Simulation summary

trigonal SrLaAg2Ge2 (space group P-3m1), neutral Sr vacancy, periodic cell with 24 atoms / BEEF-vdW / density of states N(E) averaged over approximately EF ± 0.4 eV: 0.733 states/eV per atom
La2Ir2Ni (space group C2/m), neutral H interstitial, 30-atom cell / optB88-vdW / density of states N(E) averaged over approximately EF ± 0.4 eV: 0.650 states/eV per atom
trigonal NbW3S7Te (space group P3m1), P on the S site (site 4 of 7), substitution level 1/21 / HSE06+D3(BJ) / density of states N(E) averaged over approximately EF ± 0.4 eV: 0.283 states/eV per atom
cubic MgNi2 (space group Fd-3m), Co on the Ni site, substitution level 1/16 / r²SCAN / density of states N(E) averaged over approximately EF ± 0.4 eV: 0.828 states/eV per atom / spin polarisation near the Fermi level: -26.94 % / largest single-site spin moment (m_max): 1.774 μB
orthorhombic Ba7YAu2Ga2 (space group Imma), far configuration / HSE / density of states N(E) averaged over approximately EF ± 0.4 eV: 0.798 states/eV per atom
hexagonal Ba2IrO6 (space group P63mc), Rh on the Ir site, substitution level 1/4 / HSE12 (remark: doubtful: the cell isn't fully relaxed) / density of states N(E) averaged over approximately EF ± 0.4 eV: 0.186 states/eV per atom / spin polarisation near the Fermi level: -99.56 % / total spin magnetic moment of the cell: 2 μB / largest single-site spin moment (m_max): 1.269 μB
cubic Ta6SnAu (space group Pm-3) / HSE / density of states N(E) averaged over approximately EF ± 0.4 eV: 1.010 states/eV per atom / E_mix (ref. Ta3Sn and Ta3Au, both Pm-3n): 43.91 meV/atom
orthorhombic Mg8Sb3AsN2 (space group Amm2) / HSE / density of states N(E) averaged over approximately EF ± 0.4 eV: 0.336 states/eV per atom
BaAg2BSe4 (space group I-42m), Al substituting for B, 1 in 4 / HSE / density of states N(E) averaged over approximately EF ± 0.4 eV: 0.292 states/eV per atom
tetragonal La4YSe5 (space group I4/mmm), Te on the Se site (next to 6 La), substitution level 1/25 / r²SCAN / density of states N(E) averaged over approximately EF ± 0.4 eV: 0.568 states/eV per atom
monoclinic TiSbTe (space group C2/m), neutral Sb antisite on the Ti site, periodic cell with 30 atoms / r²SCAN / density of states N(E) averaged over approximately EF ± 0.4 eV: 0.357 states/eV per atom
cubic Ni6BSn2 (space group Fm-3m), neutral Ni vacancy, periodic cell with 36 atoms / DFT-LDA / density of states N(E) averaged over approximately EF ± 0.4 eV: 0.589 states/eV per atom
CaCu5-type YCo5, Cu on the Co site (6-fold site), Cu doping level: 10% / LAK / density of states N(E) averaged over approximately EF ± 0.4 eV: 0.827 states/eV per atom / spin polarisation near the Fermi level: -63.72 % / total spin magnetic moment of the cell: 13.97 μB / largest single-site spin moment (m_max): 1.828 μB
tetragonal Sc2Ga8Al (space group P4/mmm), neutral Al vacancy, periodic cell with 44 atoms / MGGAC / density of states N(E) averaged over approximately EF ± 0.4 eV: 0.320 states/eV per atom
tetragonal CaRh2Ge2 (space group I4/mmm), neutral Ca vacancy, periodic cell with 25 atoms / HSE / density of states N(E) averaged over approximately EF ± 0.4 eV: 0.267 states/eV per atom
Hf2V3Fe (space group R-3m) / SCAN / density of states N(E) averaged over approximately EF ± 0.4 eV: 0.973 states/eV per atom
orthorhombic Ca5Si2Bi (space group Fmmm), neutral Bi vacancy, periodic cell with 32 atoms / r²SCAN / density of states N(E) averaged over approximately EF ± 0.4 eV: 0.317 states/eV per atom
rhombohedral HfTi4C2N3 (space group R3m), S on the C site (next to 6 Ti), substitution level 1/8 / r²SCAN / density of states N(E) averaged over approximately EF ± 0.4 eV: 0.335 states/eV per atom
tetragonal La2Rh2Pd4B (space group P4/mmm) / r²SCAN / density of states N(E) averaged over approximately EF ± 0.4 eV: 0.185 states/eV per atom
TaVGe (space group P4/nmm), neutral Ge-on-V antisite, 24-atom cell / r²SCAN / density of states N(E) averaged over approximately EF ± 0.4 eV: 0.519 states/eV per atom
tetragonal Zr2Pd9Al (space group P4/mmm), neutral Al antisite on the Pd site (site 3 of 4), periodic cell with 24 atoms / BEEF-vdW / density of states N(E) averaged over approximately EF ± 0.4 eV: 0.478 states/eV per atom
tetragonal Hf3Ge2 (space group P4/mbm) / optB88-vdW / density of states N(E) averaged over approximately EF ± 0.4 eV: 0.674 states/eV per atom
cubic La6Sn2NO (space group Fm-3m), Ga on the Sn site, substitution level 1/8 / GGA-PBEsol / density of states N(E) averaged over approximately EF ± 0.4 eV: 0.726 states/eV per atom
monoclinic InB4Sb5 (space group Cm), neutral B vacancy (site 2 of 2), periodic cell with 30 atoms / HSE / density of states N(E) averaged over approximately EF ± 0.4 eV: 0.173 states/eV per atom